Calculated properties

- hafnon (HfSiO4), cobalt at the hafnium position (Co_{Hf}), charge -3, spin 1, about C2v symmetry, nucleus: Co with 6 O at 2.15 to 2.28 Å, part of the defect and with the most spin: r²SCAN on HSE06 geometries (remark: transition-metal guests' couplings missed their lab check; the orbital term is left out, and may be large; in a test radical the isotropic part was over 25% off the all-electron value) isotropic ⁵⁹Co hyperfine coupling a -184 MHz, axial ⁵⁹Co hyperfine coupling b (A∥ = a + 2b) 13.0 MHz
- hexagonal La2O3 [P-3m1], Co on La's site, charge 0, spin 2, about Cs symmetry, nucleus: Co with 4 O at 1.83 to 1.95 Å, part of the defect and with the most spin: hybrid DFT (HSE06) (remark: transition-metal guests' couplings missed their lab check; the orbital term is left out, and may be large) isotropic ⁵⁹Co hyperfine coupling a -120 MHz, axial ⁵⁹Co hyperfine coupling b (A∥ = a + 2b) 45.7 MHz
- sapphire (Al2O3), cobalt at the aluminum position (Co_{Al}), charge -1, spin 3/2, about C3 symmetry, nucleus: Co with 6 O at 1.97 to 2.14 Å, part of the defect and with the most spin: r²SCAN on HSE06 geometries (remark: transition-metal guests' couplings missed their lab check; the orbital term is left out, and may be large; in a test radical the isotropic part was over 25% off the all-electron value) isotropic ⁵⁹Co hyperfine coupling a -140 MHz, axial ⁵⁹Co hyperfine coupling b (A∥ = a + 2b) 22.7 MHz